Within PBE0-D3(BJ), gaseous TaMe2 (remark: a ground state's spin is unsure) is found to have a Ta-C bond length (central atom to ligand) of 2.078 Å, an IAO atomic charge at the Ta centre of 0.63 e and a QTAIM charge on the central Ta of 1.01 e.